- cubic perovskite KMnF3 in Pm-3m: DFT-PBE magnetic moment 0.00 μB/atom
- Au3Ag3Sn2 in Amm2, -1.2% biaxial strain in the (001) plane: DFT-PBE (remark: doubtful) D(E) averaged from about 0.2 eV below to about 0.2 eV above EF 0.306 states/eV per atom, elastic strain energy 1.902 meV/atom
- MnRuPt3Ni3 in P4mm, +2% biaxial strain in the (001) plane: SevenNet-0 (machine-learned potential) (remark: doubtful: it relaxed to a cell whose proportions differ from the given one's by over 8%) elastic strain energy 2.739 meV/atom, average in-plane stress (tensile positive) 1.625 GPa
- hexagonal W2TaSnS8 in P-6m2: rev-vdW-DF2 calculated density 6.609 g/cm3, average nearest-neighbor distance 2.476 Å, a-axis lattice constant 3.311 Å, cell parameter along the c axis 24.45 Å, ⟨dNN⟩ (Ta site, 6-fold coordination) 2.474 Å